Simulation summary

| formula | symmetry | case | method | density of states within about 0.2 eV of the Fermi energy [states/eV per atom] |
|---|---|---|---|---|
| Co2NiSi6 | P-3m1, No. 164 | (10-10) surface, 6.6 Å thin film | PBE | 0.517 |